## CaPdGa2Sn (Fmm2)
DFT-PBEsol results
volume: 20.8 Å³/atom

## Cu2SiS2Te (Imm2)
SevenNet-0 (machine-learned potential) results
volume: 20.7 Å³/atom